crystal & system & functional & remark & lower bound on log10 of the ratio of uptake rates, Cu(111) to SiO$_{2}$, at 150 °C & lower bound on log10 of the ratio of uptake rates, Cu(111) to SiO$_{2}$, at 250 °C & lower bound on log10 of the ratio of uptake rates, Cu(111) to SiO$_{2}$, at 350 °C & log10(uptake rate on Cu(111) / uptake rate on SiO$_{2}$) at 150 °C, upper limit & log10(uptake rate on Cu(111) / uptake rate on SiO$_{2}$) at 250 °C, upper limit & log10(uptake rate on Cu(111) / uptake rate on SiO$_{2}$) at 350 °C, upper limit \\
\hline
Cu(111) (clean) vs. a-SiO$_{2}$ (4.1 OH nm⁻²) & initial uptake of Mo(CO)6 with no inhibitor, precursor at 10 Pa & transition-state theory on rev-vdW-DF2//r²SCAN+rVV10 (no better than guessing on published processes) & this method missed its lab check on sticking probabilities; first steps on ideal surfaces, not a film's selectivity; one patch of a glass that a learned potential made; the limits are for a further step that takes 1 s or no time; the slab has a lower form; this approach missed its lab check on selectivity; uptake on Cu(111) may be too high & 7.3 & 3.5 & 0.9 & 11.6 & 10.3 & 9.3 \\